DFT results

crystal	symmetry	method	excess of the smallest direct bandgap over the fundamental bandgap at the DD-r2SCANH level [eV]
CuAlTeSe	P2221	DD-r2SCANH with spin-orbit coupling	0.00
LaLu(BO₃)₂	P2₁/m, #11	DD-r2SCANH with spin-orbit coupling	0.12
MgP2	Pna21	DD-r2SCANH	0.26
barium hexafluorohafnate	R3̄, #148	DD-r2SCANH with spin-orbit coupling	0.00
GaAlH₄SeSBrCl₅	P1, #1	DD-r2SCANH with spin-orbit coupling	0.00
Cs₂SnBr₂F₂	Pnma, #62	DD-r2SCANH with spin-orbit coupling	0.00
Ba3Y4O9	R32	DD-r2SCANH with spin-orbit coupling	0.00
BaCdZnP₂	P3m1, #156	DD-r2SCANH with spin-orbit coupling	0.00
RbVWO₆	Cc, #9	DD-r2SCANH with spin-orbit coupling	0.27
BaMg₂BiSb	P3m1, #156	DD-r2SCANH with spin-orbit coupling	0.36
dilithium metasilicate	Cmc2₁, #36	DD-r2SCANH	0.35